DFT results

With r²SCAN+rVV10, we obtain for the reaction MeOH → OMe* + H* (dissociative adsorption) on (0001)-oriented SiO2 in the α-quartz phase with an uncovered, siloxane-bridged surface (1.44 nm² supercell) (remark: the saddle covers only part of the step; the saddle may be that of another motion; so low a frequency is only rough) a lower bound on the imaginary frequency of the transition state of 46 cm^-1.
Calculations on the etch step (*Si)2(*SiH)Ge(OH) + H2O(g) + H2O(g) → (*Si)(*SiH)Ge(OH)2 + *SiH + H2O(g) (H2O breaking the Ge-Si back bond, with a second H2O as the proton's relay) on H-terminated Si0.5Ge0.5(100)-(2×1) with one H per dimer atom (Ge site with initial bond lengths Ge-O 1.81 Å and Ge-Si 2.40, 2.41, 2.46 Å, breaking the 2.41 Å bond, 1.22 nm² cell) with r²SCAN+rVV10 (remark: one random arrangement of the alloy) yield a lower bound on the imaginary frequency of the transition state of 1039 cm^-1.
Calculations on the etch step (*N)2(*NH)SiH + HF(g) + H2O(g) → (*N)2(*NH)SiF + H2(g) + H2O(g) (HF replacing H, with H2O as the proton's relay) on β-phase Si3N4 (0001) surface functionalized with NH2 at 6.0 groups/nm² and NH at 6.0 groups/nm² (1.50 nm² surface cell) with r²SCAN+rVV10 yield a lower bound on the imaginary frequency of the transition state of 581 cm^-1.
Calculations on the etch step (*Ge)GeBr3 → *GeBr + GeBr2(g) (GeBr2 leaving; once the site has reacted with 2 Br2) on dimerized Ge(100)-(2×1) with one terminal Ge-Br bond per dimer atom (1.28 nm² surface cell) with r²SCAN+rVV10 (remark: includes the strain of a crowded layer; so low a frequency is only rough) yield a lower bound on the imaginary frequency of the transition state of 38 cm^-1.
With r²SCAN+rVV10, we obtain for the etch step *Al + *OH + HCl(g) → *Al-Cl + H2O(g) (HCl turning OH into H2O) on AlN(10-10), with one OH on each top Al and one H on each top N (0.93 nm² cell) (remark: the saddle covers only a later part of the step; the surface is metastable, as it has a lower form; so low a frequency is only rough) a lower bound on the imaginary frequency of the transition state of 135 cm^-1.
With r²SCAN+rVV10, we obtain for the reaction C5H7O2* + NH3 → Hacac + NH2* at a full inhibitor layer of acetylacetone (enol) (bound by Hacac → C5H7O2* + ½ H2; 2.5 per nm²) on bare Ru(0001) surface (1.57 nm² supercell) a lower bound on the imaginary frequency of the transition state of 880 cm^-1 and a ΔZPE‡ relative to the separated reactants of -0.03 eV.
With r²SCAN+rVV10, we obtain for the etch step (*Si)(*SiH)SiF2 + HF(g) + H2O(g) → (*Si)SiF3 + *SiH2 + H2O(g) (HF breaking the Si-Si chain bond, with H2O as the proton's relay; once the site has reacted with 1 HF) on H-terminated Si(110) (one H per surface Si atom) (1.25 nm² surface cell) a lower bound on the imaginary frequency of the transition state of 867 cm^-1.
Calculations on the reaction C6H6N* + H2 → aniline + H* at a full inhibitor layer of aniline (bound by aniline → C6H6N* + ½ H2; 2.6 per nm²) on bare Mo(110) surface (1.54 nm² supercell) with r²SCAN+rVV10 yield a lower bound on the imaginary frequency of the transition state of 1101 cm^-1 and a ΔZPE‡ relative to the separated reactants of 0.09 eV.
With r²SCAN+rVV10, we obtain for the reaction SiMe3(NMe2) → SiMe3* + NMe2* (dissociative adsorption) on unterminated amorphous Al2O3 (1.11 nm² supercell) (remark: one patch of a glass that a learned potential made; so low a frequency is only rough) a lower bound on the imaginary frequency of the transition state of 46 cm^-1.